DFT results

According to r2SCAN meta-GGA, cubic potassium tantalate (P4mm symmetry prior to optimization) has a density of 7.006 g/cm³, a mean distance to the nearest neighbour of 2.160 Å, a lattice constant a of 3.990 Å and a shortest distance from Ta to another atom of 1.995 Å. In the lab, KTaO3 (Pm-3m) shows a density of 7.013 g/cm³ (perovskite type, X-ray cell volume) and a = 3.989 Å (perovskite, cubic, 298 K).
According to r2SCAN meta-GGA, LiScTe$_{2}$ [R$\bar{3}$m] has a density of 4.860 g/cm³, a mean distance to the nearest neighbour of 2.955 Å, a lattice constant a of 4.165 Å, a lattice constant c of 20.95 Å and a mean distance from the Sc site to its 6 nearest neighbours of 2.938 Å.
According to r2SCAN meta-GGA, molybdenum monoarsenide [P6$_{3}$/mmc] has a density of 8.776 g/cm³, a mean distance to the nearest neighbour of 2.548 Å, a lattice constant a of 3.349 Å, a lattice constant c of 13.31 Å and a mean distance from the As site to its 6 nearest neighbours of 2.551 Å.
According to r2SCAN meta-GGA, BaAlZn$_{2}$Ga$_{2}$ [P$\bar{3}$m1] has a density of 5.607 g/cm³, a mean distance to the nearest neighbour of 2.738 Å, a lattice constant a of 4.376 Å, a lattice constant c of 7.759 Å and a mean distance from the Al site to its 12 nearest neighbours of 2.907 Å.
At the r2SCAN+D3(BJ) level, PtAgC4N4 [Cmcm] shows a density of 3.795 g/cm³, a mean distance to the nearest neighbour of 1.333 Å, a lattice constant a of 10.46 Å and a mean distance from the Pt site to its 4 nearest neighbours of 1.974 Å.
According to HSE06 hybrid DFT, ZnGe2O5 [C2/c] has a density of 5.334 g/cm³, a mean distance to the nearest neighbour of 1.796 Å, a lattice constant a of 7.231 Å, a lattice constant b of 8.114 Å, a lattice constant c of 7.071 Å and a β of the conventional cell of 119.2 °.
At the r2SCAN meta-GGA level, HgSnZn$_{2}$Te$_{4}$ [I$\bar{4}$] shows a density of 5.843 g/cm³, a mean distance to the nearest neighbour of 2.736 Å, a lattice constant a of 6.584 Å, a lattice constant c of 12.60 Å and a mean distance from the Hg site to its 4 nearest neighbours of 2.882 Å.
According to r2SCAN meta-GGA, Pt$_{3}$P$_{2}$ [P$\bar{4}$m2] has a density of 13.72 g/cm³, a mean distance to the nearest neighbour of 2.334 Å, a lattice constant a of 3.566 Å, a lattice constant c of 6.159 Å and a mean distance from the Pt site to its first shell of neighbours of 2.505 Å.